Simulation summary

crystal & case & functional & remark & log10 of the equilibrium fractional coverage by the intact molecule, ignoring reactions (250 °C) \\
\hline
clean (100) surface of TiN & Mo(CO)6 adsorbed on a full inhibitor layer of butanoic acid (bound by nPrCOOH → C4H7O2* + ½ H2; 5.6 per nm²), 1.78 nm² cell, gas at 10 Pa & transition-state theory on optB88-vdW//r²SCAN+rVV10 & not checked against measurements; with estimated vibrations & -7.4 \\
bare Ru(0001) & H2O adsorbed on a full inhibitor layer of 1-octanethiol (bound by OctSH → C8H17S* + ½ H2; 5.7 per nm²), 1.57 nm² cell, gas at 10 Pa & transition-state theory on r²SCAN+rVV10 & this method missed its lab check on layers' densities and losses & -8.7 \\
adsorbate-free amorphous HfO$_2$ & methoxo(methyl)bis(methylcyclopentadienyl)hafnium adsorbed, 1.19 nm² cell, gas at 10 Pa & transition-state theory on HSE06-D3(BJ)//r²SCAN+rVV10 & not checked against measurements; crowded by its periodic images; one patch of a glass that a learned potential made; the adsorbed molecule has a nearly broken bond & 0.0 \\
W(110), with half a layer of O in threefold hollows (2×1) & MoOCl4 adsorbed, 1.13 nm² cell, gas at 10 Pa & transition-state theory on r²SCAN+rVV10 & not checked against measurements; a structure isn't fully relaxed; includes a rearrangement of the surface & 0.0 \\
amorphous SiO$_2$ surface with an OH density of 4.1 nm⁻² & dicarbonyl(cyclopentadienyl)cobalt adsorbed on a full inhibitor layer of (dimethylamino)trimethylsilane (bound by SiMe3(NMe2) + H* → SiC3H9* + C2H7N; 2.8 per nm²), less one molecule per cell,, 1.45 nm² cell, gas at 10 Pa & transition-state theory on rev-vdW-DF2//r²SCAN+rVV10 & not checked against measurements; one patch of a glass that a learned potential made; the slab has a lower form; with estimated vibrations & -8.4 \\